First-principles data

Au2CuAl in Fm-3m by r2SCAN => absorption of a small sphere in water (400 to 700 nm) 22 μm²/μm³, absorption of a small sphere in water (700 to 1350 nm) 1.4 μm²/μm³
La2Rh3Sb2 in I213 by r2SCAN => absorption of a small sphere in water (400 to 700 nm) 16 μm²/μm³, absorption of a small sphere in water (700 to 1350 nm) 6.1 μm²/μm³
In4Sn2Bi in R-3m by r2SCAN => absorption of a small sphere in water (400 to 700 nm) 5.1 μm²/μm³, absorption of a small sphere in water (700 to 1350 nm) 1.2 μm²/μm³
Pd8AgBi2 in C2/m by r2SCAN => absorption of a small sphere in water (400 to 700 nm) 17 μm²/μm³, absorption of a small sphere in water (700 to 1350 nm) 4.5 μm²/μm³
FrPbSb in C2/m by r2SCAN+rVV10 => absorption of a small sphere in water (400 to 700 nm) 8.0 μm²/μm³, absorption of a small sphere in water (700 to 1350 nm) 2.9 μm²/μm³
Ag2ZnGa in Imm2 by r2SCAN => absorption of a small sphere in water (400 to 700 nm) 11 μm²/μm³, absorption of a small sphere in water (700 to 1350 nm) 3.2 μm²/μm³
Hf2Pd9Cu in P4/mmm by r2SCAN => absorption of a small sphere in water (400 to 700 nm) 9.6 μm²/μm³, absorption of a small sphere in water (700 to 1350 nm) 5.3 μm²/μm³
Mo6AlSi in Pm-3 by r2SCAN => absorption of a small sphere in water (400 to 700 nm) 9.0 μm²/μm³, absorption of a small sphere in water (700 to 1350 nm) 3.6 μm²/μm³
NbVNiRh in Pmmm by r2SCAN => absorption of a small sphere in water (400 to 700 nm) 11 μm²/μm³, absorption of a small sphere in water (700 to 1350 nm) 3.4 μm²/μm³
ordered La3SbSe1.5S0.5 in C2/m by r2SCAN+rVV10 => absorption of a small sphere in water (400 to 700 nm) 14 μm²/μm³, absorption of a small sphere in water (700 to 1350 nm) 21 μm²/μm³
TaNbW2B4 in Pmm2 by r2SCAN => absorption of a small sphere in water (400 to 700 nm) 15 μm²/μm³, absorption of a small sphere in water (700 to 1350 nm) 4.7 μm²/μm³
LaNiRhGa in R3m by r2SCAN => absorption of a small sphere in water (400 to 700 nm) 16 μm²/μm³, absorption of a small sphere in water (700 to 1350 nm) 5.7 μm²/μm³